Computed values

La2RuZn3 (R-3m) was studied in DFT (r2SCAN), where its ρλ product along [001] equals 14.06 10⁻¹⁶ Ω m².

AgCuGa2 (I-4m2) was studied in DFT (PBEsol) (remark: doubtful), where its ρλ product along [001] equals 7.545 10⁻¹⁶ Ω m².

TaMo5 (P4/mmm) was studied in DFT (PBEsol), where its ρλ product along [001] equals 7.632 10⁻¹⁶ Ω m².

HfGaS (P4/nmm) was studied in DFT (r2SCAN), where its ρλ product along [001] equals 86.83 10⁻¹⁶ Ω m².

Within DFT (r2SCAN), Zn2Pd3Hf (P4/mmm, #123) is found to have a ρλ product along [001] of 18.33 10⁻¹⁶ Ω m².

epsilon-titanium monoxide was studied in DFT (PBEsol), where its ρλ product along [001] equals 49.45 10⁻¹⁶ Ω m².

Ti2HfMo2 (R-3m) (on the lattice of Ti2TaMo2) was studied in DFT (PBEsol), where its ρλ product along [001] equals 6.035 10⁻¹⁶ Ω m².

WVTi2N2 (P4mm, #99) was studied in DFT (r2SCAN), where its ρλ product along [001] equals 37.10 10⁻¹⁶ Ω m².

Within DFT (r2SCAN), Nb4Ta (I4/mmm, #139) (same cell size and shape as TaMo4) is found to have a ρλ product along [001] of 4.379 10⁻¹⁶ Ω m².

Within DFT (PBEsol), RhPtNiAl3 (P3m1) (-4.5% biaxial strain in the (0001) plane, other dimensions held) is found to have a ρλ product along [001] of 8.096 10⁻¹⁶ Ω m², a total energy per atom referenced to zero strain of 87.63 meV/atom and a ⟨σ_∥⟩ (tension positive) of -26.44 GPa.

Zn2AgAu2La (P-3m1, #164) was studied in DFT (r2SCAN) (remark: doubtful), where its ρλ product along [001] equals 17.64 10⁻¹⁶ Ω m².

Within DFT (r2SCAN), CdBaGe (P6_3/mmc, #194) (same cell size and shape as BaAuGe) is found to have a ρλ product along [001] of 94.20 10⁻¹⁶ Ω m².

Ag5Hf (P4/mmm, #123) was studied in DFT (r2SCAN), where its ρλ product along [001] equals 15.52 10⁻¹⁶ Ω m².

AuIr2Y3 (P4/mmm, #123) was studied in DFT (r2SCAN), where its ρλ product along [001] equals 15.00 10⁻¹⁶ Ω m².

Within DFT (PBEsol), NbHfGe2 (R-3m, #166) (remark: doubtful: two programs disagree under PBEsol) is found to have a ρλ product along [001] of 17.11 10⁻¹⁶ Ω m².

Ge3C (R3m, #160) was studied in DFT (PBEsol), where its ρλ product along [001] equals 113.6 10⁻¹⁶ Ω m², its ν (Hill average) equals 0.270, its Vickers hardness (empirical model) equals 7.462 GPa, its aggregate compressional wave velocity V_P equals 5.297 km s⁻¹, its transverse sound velocity v_t of the polycrystalline aggregate equals 2.975 km s⁻¹ and its θ_D from elastic constants equals 382.6 K.

BaCuAs2 (R-3m) was studied in DFT (r2SCAN), where its ρλ product along [001] equals 23.40 10⁻¹⁶ Ω m².

AlZn3Sr (I4mm, #107) was studied in DFT (r2SCAN), where its ρλ product along [001] equals 12.16 10⁻¹⁶ Ω m².

Ni2YGeP (I4mm, #107) (same cell size and shape as YRu2GeP) was studied in DFT (r2SCAN), where its ρλ product along [001] equals 9.905 10⁻¹⁶ Ω m².

Within DFT (PBEsol), In2Sc2C (R-3m, #166) is found to have a ρλ product along [001] of 42.03 10⁻¹⁶ Ω m².

Within DFT (r2SCAN), ZnLaSi (I4_1md, #109) is found to have a ρλ product along [001] of 21.58 10⁻¹⁶ Ω m².

Within DFT (r2SCAN), diniobium carbide (P-3m1, #164) is found to have a ρλ product along [001] of 22.83 10⁻¹⁶ Ω m².

Ir2Si3 (P-3m1, #164) (same cell size and shape as Co2Si3) was studied in DFT (r2SCAN), where its ρλ product along [001] equals 20.60 10⁻¹⁶ Ω m².

Ti2TaScP2 (I4mm, #107) was studied in DFT (r2SCAN), where its ρλ product along [001] equals 113.0 10⁻¹⁶ Ω m².